Calculated properties

Compound & Symmetry & System & measured & Theory & Remark & Result \\
\hline
MnMoP2 & P-3m1, trigonal & - & - & DFT-PBE & - & calculated density 6.516 g cm⁻³; mean distance to the closest neighbouring atom 2.358 angstrom; lattice parameter a 3.230 angstrom; lattice constant c 6.004 angstrom; average of the 6 shortest interatomic distances from the Mo site 2.472 angstrom \\
ilmenite-type magnesium metastannate & R-3, rhombohedral & (0001)-plane biaxial strain: -1.5%, cell clamped out of plane & - & rigid-ion Morse (force field) & - & strain energy 6.716 meV/atom; avg. in-plane stress (+ = tension) -6.513 GPa \\
boron monoarsenide & P63/mmc, hexagonal & - & BAs (cubic, F-43m): bulk modulus = 142 GPa (single crystal) & DFT (LDA) & - & bulk elastic modulus 63 GPa \\
Ti3CN2 & P-3m1 & - & - & PW91 & - & density of electronic states g(E) within roughly 0.4 eV on either side of the Fermi level 0.343 states/eV per atom \\
ScInGa2O6 & R3 & +0.8% biaxial strain in the (0001) plane & - & DFT-PBE & - & strain energy 1.446 meV/atom; avg. in-plane stress (+ = tension) 2.789 GPa \\
Ga3InO6 & Cm, monoclinic & - & - & DFT-PBEsol & - & b-axis length 3.174 angstrom; calculated density 5.992 g cm⁻³; mean distance to the closest neighbouring atom 1.880 angstrom; conventional unit cell angle β 108.6 degrees \\
vacancy-ordered double perovskite rubidium hexachlorotellurate(IV) & - & - & refractive index = 1.867 (K2PtCl6 type, at 589 nm) & revPBE+D3(BJ) & - & lowest zone-center optical phonon frequency (negative if imaginary) 21.74 cm^-1; ε∞ (isotropic average) 3.235; mean long-wavelength refractive index 1.798; ne − no 0.000 \\
BaCaHf2O6 & Fm-3m & - & - & SevenNet-0 (machine-learned potential) & - & ΔHf -3.35 eV per atom \\
SnNb3Se2S6 & - & two-dimensional crystal, isotropic in-plane strain of +6% & - & MACE-MPA-0 (machine-learned potential) & - & strain energy 43.33 meV/atom; mean in-plane stress (σxx + σyy)/2 (negative in compression) 2.677 N/m \\
Pd6FeMn & Fm-3m, cubic & - & - & DFT-PBEsol & doubtful & spin polarisation of the electronic states near the Fermi level -17.85 % \\
ZrHf3Se3STe4 & Cm, monoclinic & +0.8% [010] uniaxial strain & - & PBE+D3(BJ) & - & density of electronic states g(E) within roughly 0.4 eV on either side of the Fermi level 0.218 states/eV per atom; strain energy 0.316 meV/atom; axial stress under uniaxial loading (tensile positive) 0.594 GPa \\
Hf4N3 & I4/mmm, tetragonal & +1% isotropic strain within the (001) plane & - & DFT-PBEsol & - & density of electronic states g(E) within roughly 0.2 eV on either side of the Fermi level 0.451 states/eV per atom; strain energy 3.992 meV/atom; avg. in-plane stress (+ = tension) 4.780 GPa \\